First-principles data

GaSiTa₄ [I422], cell parameters taken from Zr₄GaSi | r²SCAN | ρλ figure of merit for c-axis transport 10.61 10⁻¹⁶ Ω m²
BiLi₂Rb₄Sb [Amm2], uniaxial strain ε = +3% along [001] | PBEsol | minimum optical phonon frequency ω_min at the Γ point (imaginary modes negative) 43.34 cm-1
GaPdPtTi [F4̄3m] | r²SCAN | density ρ 11.55 g/cm³ | mean nearest-neighbour (NN) spacing 2.694 Å | lattice constant a 6.222 Å | ⟨d⟩ from the Pt site to its 8 NNs 2.694 Å
La₂O₂PPd₂Sb [P4mm] | optPBE-vdW | formation energy per atom -1.99 eV/atom
BaCdO₂ [P3₁21] | LDA | formation energy per atom -2.02 eV/atom
cubic antiperovskite Ca₃GeO | r²SCAN (remark: without LO-TO splitting) | highest phonon wavenumber at q = 0 (without LO–TO splitting) 347 cm-1
Ni₆Sc₄TiV [C2/m], pressure: 15 GPa | PBEsol | minimum optical phonon frequency ω_min at the Γ point (imaginary modes negative) 38.99 cm-1
CrVO4-type indium vanadate, +1.5% biaxial strain in (100), no Poisson relaxation | PET-MAD-S 1.6+D3(BJ) (machine-learned potential) | energy difference ΔE with respect to the unstrained lattice 3.084 meV/atom | average in-plane stress (σxx + σyy)/2 (tensile > 0) 2.416 GPa
Ga5PAs4 [I-4m2] | PBEsol (remark: doubtful) | ⟨ε∞⟩ 13.22 | mean long-wavelength refractive index 3.636
CdH₆IrNa [F4̄3m] | PBEsol (remark: without LO-TO splitting) | highest phonon wavenumber at q = 0 (without LO–TO splitting) 2084 cm-1
As₄Rh₄STe₃ [Cm], cell parameters taken from Rh₄As₄Se₃S | r²SCAN | density of states N(E) averaged over approximately EF ± 0.4 eV 0.088 states/eV per atom
B4Al3NP6 [R3m] | r²SCAN | formation energy per atom -0.43 eV/atom
AsBi₃Se₆ [R3m], biaxially strained by -1% in the (0001) plane | rVV10 | atomic volume 28.1 A^3/atom
O₂Sc₂Se [P3̄m1], uniaxial strain ε = -3% along [0001] | LC-ωPBE | calculated E_gap 7.37 eV
Co₃Ta [I4/mmm] | MACE-MPA-0 (machine-learned potential) | minimum optical phonon frequency ω_min at the Γ point (imaginary modes negative) 131.3 cm-1
Al₂B₆Ga [R3̄m] | PET-OMat-S (machine-learned potential) | atomic volume 8.9 A^3/atom